DFT results

[ωB97M-V/SMD//B3LYP-D4] aqueous TaO(OH)2-OTaO(OH)2 + H3PO4 reaction (Ta–O cleavage, Ta2O5 cluster model), no additional explicit H2O molecules, 1 mol/L etchant, path in which the incoming group first binds to the metal (remark: this method missed its lab check; the change with temperature is unreliable; the metal has fewer neighbors than in many solids, so may react far more easily than its film; the metal may hold too few waters; ωB97M-V's barriers on metals are below measured ones; forms with a further bridge, which can be much lower, were left out): Gibbs free energy barrier at 80 °C (largest rise from the reactants or any preceding minimum) = 66.3 kJ mol⁻¹, log₁₀(k_TST/s⁻¹) per bond (80 °C, [etchant] = 1 M) = 3.1, Gibbs free energy barrier at 160 °C (largest rise from the reactants or any preceding minimum) = 68.8 kJ mol⁻¹, log₁₀(k_TST/s⁻¹) per bond (160 °C, [etchant] = 1 M) = 4.7